First-principles data

Ag2Pd5Te (space group I4mm) by r²SCAN -> length of lattice vector a 6.746 Å, cell parameter along the c axis 5.824 Å
C54 Si2Ti, Pd atom occupying a Si lattice site (Pd_Si), 1 in 24 by r²SCAN -> length of lattice vector a 4.794 Å, cell length b 8.241 Å, cell parameter along the c axis 8.574 Å, mean distance between the dopant and its 10 nearest neighbours 2.676 Å, change in cell volume per atom 1.137 %
Pd3Bi2S2 (space group C2/m) by r²SCAN -> length of lattice vector a 11.90 Å, cell length b 8.405 Å, cell parameter along the c axis 8.325 Å
In6Ni3Pd (space group P3m1) by r²SCAN -> length of lattice vector a 4.426 Å, cell parameter along the c axis 10.73 Å, ρ_calc 8.860 g/cm³, average nearest-neighbor distance 2.639 Å, shortest interatomic distance 2.587 Å
FeMnSi2 (space group Fm-3m), Ni atom occupying a Mn lattice site (Ni_Mn), 1 in 8 by r²SCAN -> length of lattice vector a 5.489 Å, mean distance between the dopant and its 8 nearest neighbours 2.435 Å, change in cell volume per atom 0.091 %
Ca2Ag2Zn (space group C2/m) by r²SCAN -> length of lattice vector a 10.09 Å, cell length b 5.948 Å, cell parameter along the c axis 4.380 Å, ρ_calc 5.066 g/cm³, average nearest-neighbor distance 2.861 Å, average distance between Ag and its 10 nearest neighbours 3.031 Å
ordered GaTe0.125Se0.875 (space group P1), Cl atom occupying a Se lattice site (Cl_Se) (site 3 of 7), 1 in 14 by r²SCAN+D3(BJ) -> length of lattice vector a 3.809 Å, cell length b 6.574 Å, cell parameter along the c axis 16.62 Å, change in cell volume per atom 0.003 %
Hf3B2Bi (space group P63/mmc) by r²SCAN -> length of lattice vector a 3.486 Å, cell parameter along the c axis 20.03 Å
Cs6OTe2 (space group P-3), Se substituting for Te, 1 in 6 by r²SCAN -> length of lattice vector a 8.209 Å, cell parameter along the c axis 6.562 Å, mean distance between the dopant and its 12 nearest neighbours 4.011 Å, change in cell volume per atom -1.607 %
Hf4GeC2Bi (space group P-6m2), Si substituting for Ge, 1 in 4 by r²SCAN -> length of lattice vector a 3.362 Å, cell parameter along the c axis 13.84 Å, mean distance between the dopant and its 6 nearest neighbours 2.832 Å, change in cell volume per atom -0.277 %
TaSiC2 (space group Cm) by r²SCAN -> length of lattice vector a 11.04 Å, cell length b 3.248 Å, cell parameter along the c axis 6.152 Å, ρ_calc 8.259 g/cm³, average nearest-neighbor distance 1.931 Å, lattice angle β of the conventional cell 121.8 deg
BeHgZn3Te5 (space group Imm2) by r²SCAN -> length of lattice vector a 4.305 Å, cell length b 4.305 Å, cell parameter along the c axis 30.89 Å, ρ_calc 6.055 g/cm³, average nearest-neighbor distance 2.620 Å, shortest interatomic distance 2.522 Å